DFT results

compound, symmetry, case, method, remark, ionization energy [eV]
Al₅As₃Sb₂, Imm2, "(010) surface plane, 10.4 Å thick", PBEsol+D3, -, 5.11
GdFeO3-type MnBiO₃, -, "(001) surface plane, 5.4 Å thick", r²SCAN+rVV10, -, 4.25
LaCoN3, P-1, "(100) surface, 8.1 Å film", HISS+SOC, -, 3.59
ZrCu₂SSeTe, C2/m, "(001) surface plane, 7.0 Å thick", HSE, -, 4.63
TaYO₄, I4₁md, "(100) surface plane, 10.4 Å thick", rMS-RPBEl, -, 6.44
CdZn2S3, P31m, "(10-10) surface, 11.7 Å film", BLYP+D3, -, 5.53
CdMgTe₂, Pmn2₁, "(100) surface plane, 11.4 Å thick", r²SCAN, -, 5.88
InSbSe, Cm, "freestanding sheet, 2-layer", PBEsol+D3(BJ), doubtful, 4.63
ZnMg₂O₃, Cmc2₁, "(110) surface plane, 9.8 Å thick", HLE17, -, 7.30
GaLaSe₂, Pmc2₁, "(110) surface plane, 10.2 Å thick", r²SCAN, -, 4.54
VTaO4, P21/c, "(001) surface, 5.0 Å film", HSE, -, 6.16
HgCs₂F₄, I4/mmm, "(001) surface plane, 14.2 Å thick", r²SCAN-L, -, 4.87
Au₂TlKTe₂, P-3m1, "(11-20) surface plane, 11.6 Å thick", r²SCAN, -, 4.61
Zn₃STe₂, Imm2, "(100) surface plane, 12.4 Å thick", WC, -, 5.37
InGaBSb3, Imm2, "(100) surface, 4.1 Å film", sX-LDA, doubtful: this k-mesh is coarse for a metal, 4.74
BiTl₅Se₄, C2/m, "(110) surface plane, 8.3 Å thick", TASK, -, 4.82
GaBiO₃, R-3, "(11-20) surface plane, 5.2 Å thick", r²SCAN, -, 6.65
KAsF₆, R-3m, "(11-20) surface plane, 3.7 Å thick", HISS, -, 12.02
CsPdBr3, C2/m, "(010) surface, 21.4 Å film", r²SCAN+SOC, -, 6.32
Zn₃HgTe₄, Cm, "(010) surface plane, 8.7 Å thick", HSE, -, 5.65
TiHf₃Se₈, R-3m, "freestanding sheet, 2-layer", r²SCAN+rVV10, -, 5.72
Pt₂HfSe₃Te₃, Cm, "freestanding sheet, 2-layer", EV93, -, 4.25
TiSe₂, Fd-3m, "(001) surface plane, 5.0 Å thick", r²SCAN+SOC, -, 5.80
Ba₄SbTe₂Cl, I4/mmm, "(100) surface plane, 10.3 Å thick", N12, -, 2.88
ScAg2InO4, P-3m1, "(11-20) surface, 8.1 Å film", LDA, -, 5.20
Ti2FePtSb2, I-42d, "(110) surface, 8.5 Å film", HISS, -, 4.81
TiZr₂S₃Se₃, -, "substitutional Sn impurity at the Zr site (Sn_Zr) (next to 3 S and 3 Se) in a sheet, 1 of 6 replaced", HSE, -, 6.36
Bi₂AlGa, I-42d, "(110) surface plane, 4.5 Å thick", HSE, -, 4.83
CdCsAs, -, "slab model of the (100) surface, film thickness ~9 Å, plane indexed on the ordered lattice, P replacing the outermost As atoms", r²SCAN, -, 2.85
Sn₂Pb₂SeTe₃, C2/m, "(100) surface plane, 14.5 Å thick", GGA-PBEsol, -, 4.86
In₂TeS, -, freestanding sheet, sX-LDA, doubtful, 6.19
CdGe₂O₅, P-1, "(100) surface plane, 9.7 Å thick", HSE, -, 7.92